Compound, Symmetry, Case, Functional, Result
Ac3AlN, "Pm-3m, cubic", -, r2SCAN, crystal density 7.96 g/cm3; E_coh 4.48 eV per atom; D(EF) 0.407 per eV per atom
Sc2Tc3Al, "P63/mmc, hexagonal", -, r2SCAN, E_f -0.4 eV per atom
Zr3Te, "I-4, tetragonal", -, r2SCAN+rVV10, "current spin polarization (I_maj − I_min)/(I_maj + I_min) 0.0 %; rms Fermi velocity 1.57 10⁵ m/s; lowest Drude plasma frequency in any crystal direction 1.25 eV; ρλ product 43.3 10⁻¹⁶ Ω m²; ρ0λ along the optimal transport axis 40.3 10⁻¹⁶ Ω m²; resistivity × electron MFP, worst axis 50.9 10⁻¹⁶ Ω m²"
Pt2ZrSe6, P-3m1, -, r2SCAN+rVV10, crystal density 7.42 g/cm3; decomposition energy (negative if stable) 13 meV per atom; E_coh 4.63 eV per atom
La3CuGe2, "Pnma, orthorhombic", -, "r2SCAN, from the Fermi surface", mean plasma energy ħω_p 1.41 eV
Li4Pd2HF, "P-6m2, hexagonal", -, r2SCAN, cell volume per atom 11 Å³ per atom
CsNb3S6, P-62m, -, r2SCAN, optical transmission window width above the lowest-energy plasmon 1.24 eV; width of the energy window where the principal components of Re ε differ in sign 0.57 eV; CIELAB chroma 10; lightness index L* 58; a* 0.00; CIELAB b* -10
KSb(BO3)2, "R-3, rhombohedral", "gap: HSE06, wavelength: 589, thickness: 500", r2SCAN with independent particles and HSE06's gap, spread in the absorption edge across light polarizations 0.20 eV; α at λ = 589 nm 0.00 per μm; independent-particle electronic dielectric constant 2.73; νd 56.8